Calculated properties

Q: What does RPA@r²SCAN give for NbNiPt in C2/c, monoclinic (remark: doubtful: it includes the strain energy of another functional's geometry)?
A: The formation energy referenced to the Immm phases of NbPt2 and NbNi2 is -28.21 meV/atom.